Computed values

At the PBEsol level, a neutral O vacancy (4-fold site) in BaNiSe2O8 in R-3 (36-atom cell, from the pure elements) shows a defect formation energy of 1.36 eV.
At the HSE12 level, Y3PtGa3 in P-1, No. 2 shows a density of states within about 0.4 eV of the Fermi level of 0.380 states/eV per atom.